Simulation summary

* Ca2TaMoO6 (P21/m), (101) surface: r2SCAN+U surface energy γ 1.51 J/m²
* KMnCl₃(102) slab (Pnma): r2SCAN+rVV10 surface energy γ 0.31 J/m²
* BiInTe₂(10-17) slab (R-3m): r2SCAN surface energy γ 0.23 J/m²
* Zr₃SnC(150) slab (Cmcm): r2SCAN surface energy γ 1.78 J/m²
* Sc₃Zr₅N₈(01-12) slab (R-3m): r2SCAN surface energy γ 1.52 J/m²
* SrLaGaO4 (Cmcm), (010) surface: r2SCAN surface energy γ 0.95 J/m²
* Nb₄NiGe(211) slab (I422), ISPIN = 1: r2SCAN surface energy γ 2.39 J/m²
* InGa₃O₆(20-1) slab (Cm): r2SCAN surface energy γ 0.99 J/m²
* Ti6TlBi (Pm-3), (100) surface: r2SCAN surface energy γ 1.51 J/m²
* SnIrTe (P21/c), (001) surface: r2SCAN+rVV10 surface energy γ 1.18 J/m²
* Mn₆RhPt(113) slab (P4/mmm): r2SCAN surface energy γ 1.83 J/m²
* half-Heusler TiNiSn(331) slab (F-43m), ISPIN = 1: r2SCAN+rVV10 (remark: may be polar) surface energy γ 2.33 J/m²
* In₃Se₂S₂(100) slab (C2/m): r2SCAN+rVV10 surface energy γ 0.32 J/m²
* Th₃OsPt₂(203) slab (Pnma): r2SCAN surface energy γ 1.03 J/m²
* GaN(10-10) slab: r2SCAN+rVV10 surface energy γ 2.09 J/m²
* Ca₃CrS₅(11-22) slab (P6₃/mcm): r2SCAN surface energy γ 0.65 J/m²
* LaY₂Te₄(023) slab (Cmcm): r2SCAN+rVV10 surface energy γ 0.59 J/m²
* Cd₃ZnSe₄(103) slab (I-42m): r2SCAN+rVV10 surface energy γ 0.66 J/m²
* FeSn₂(10-11) slab (P6₂22): r2SCAN surface energy γ 0.64 J/m²
* Nb₂Ni₃Ga(11-22) slab (P6₃/mmc): r2SCAN surface energy γ 2.36 J/m²
* La₂Pd₃Si(10-14) slab (R-3m): r2SCAN (remark: perhaps lowered by a distortion) surface energy γ 0.94 J/m²
* KPb4S5 (I4/m), (100) surface: r2SCAN+rVV10 surface energy γ 0.36 J/m²
* YRh2Si (P63/mmc), (10-11) surface: r2SCAN surface energy γ 1.96 J/m²
* Hf₂Au(001) slab (I4/mmm): r2SCAN surface energy γ 1.60 J/m²